compound & space group & system & method & result \\
\hline
MgMnP & P4/nmm & - & optB86b-vdW & DOS near EF (about ±0.2 eV) 0.398 states/eV per atom; DOS spin polarization near EF 23.10 %; maximum site-projected spin moment 2.022 Bohr magnetons \\
AlIrTa (10-10) surface & P-62m & 6.4 Å film & HSE06 hybrid DFT & DOS near EF (about ±0.2 eV) 0.532 states/eV per atom \\